hybrid DFT (HSE06) gives the (010) surface of Ga3PAs2 (Cmc21) (10.2 Å film) an average nearest-neighbor distance of 2.385 Å, a film thickness (nucleus to nucleus) of 8.486 Å and a minimum nearest-neighbour distance of 2.354 Å.
hybrid DFT (HSE06) gives tetragonal HfZrIr₆ (P4/mmm) a density of states N(E) averaged over approximately EF ± 0.4 eV of 0.507 states/eV per atom.
LAK gives a neutral Si vacancy in Ge6SiC (R3m) (32-atom cell, from the pure elements) (remark: doubtful: it includes the strain energy of another functional's geometry) an energy of formation of 3.0 eV.
DFT-PBEsol predicts that a neutral vacant Au site (12-fold site) in triclinic LaAu₉Zn₃ (P1̄) (26-atom cell, from the pure elements) has an energy of formation of 0.8 eV.
hybrid DFT (HSE06) gives the orthorhombic CoCuInBi(010) surface (Pmc2₁) (11.0 Å film) a vacuum work function of 4.3 eV.
vdW-DF-cx gives a neutral native Ag interstitial in monoclinic Ag₆Sn₅ (C2/c) (44-atom cell) a density of states N(E) averaged over approximately EF ± 0.4 eV of 0.363 states/eV per atom.
DFT-PBEsol predicts that rhombohedral Ge₃C (R3̄m) has a ΔEf of 0.6 eV atom⁻¹.
DFT-PBEsol predicts that Co substituting for Fe (13-fold site) in Fe2Si (P-62m) (1 in 18) (remark: doubtful: it relaxed to a cell whose proportions differ from the given one's by over 8%) has a ΔE_sub of 0.0 eV.
DFT-PBEsol predicts that the monoclinic Hf₂CoAu(010) surface (P2₁/m) (8.3 Å film) has a density of states N(E) averaged over approximately EF ± 0.2 eV of 0.789 states/eV per atom.
DFT (r2SCAN) predicts that Ca substituting for Sn in alpha-PbO2-type SnO2 (Pbcn) (1 in 8) has a total spin magnetic moment of the cell of 2 Bohr magnetons and a largest on-site spin moment of 0.554 Bohr magnetons.
SOGGA predicts that the tetragonal Ti₅Ru₃(110) surface (P4/mmm) (10.8 Å film) has a density of states N(E) averaged over approximately EF ± 0.2 eV of 0.748 states/eV per atom.
SevenNet-l3i5 (machine-learned potential) gives tetragonal IrNiCu₄ (P4/mmm) a softest optical mode frequency at q = 0 (negative if unstable) of 62.55 cm^-1.
SevenNet-0 (machine-learned potential) gives a substitutional Ti impurity at the Sc site in cubic ScRh₃C (Pm3̄m) (1 in 8) a ΔE_sub of 1.2 eV.
DFT-PBEsol predicts that LaYLu2O6 (Pmn21) has a volume of 14 Å3/atom.
r2SCAN+SOC predicts that the (100) surface of La2NBi (P4/nmm) (11.9 Å film) has a density of states N(E) averaged over approximately EF ± 0.2 eV of 0.184 states/eV per atom.
hybrid DFT (HSE06) predicts that a substitutional Ta impurity at the Ti site (site 1 of 3) in trigonal HfTi₃C₂As₂ (P3m1) (1 in 12) has a density of states N(E) averaged over approximately EF ± 0.4 eV of 0.428 states/eV per atom.